crystal  system  functional  remark  equilibrium trap charge state with the Fermi level at Ev of GaN [e]  equilibrium charge state with EF at the conduction band edge of GaN [e]
an N vacancy with added 2 H near the interface of Si3N4 on the polar faces of GaN  1.5 Å into the amorphous Si3N4 from interface 1, the Ga face, (0001), of GaN against Si3N4  TASK  one site in one model; shallow levels aren't counted; the passivant doesn't stay bonded at the defect; the defect moves or rebonds away from this site  3  -1
interstitial H near the SiO₂/GaN(1-100) interface  distance to interface 1 = 0.1 Å, in a-SiO₂, CN(O) = 1 at q = +1, CN(Si) = 1 at q = -1  HSE06 hybrid DFT  one site in one model; shallow levels aren't counted; its depth differs with its charge  1  -1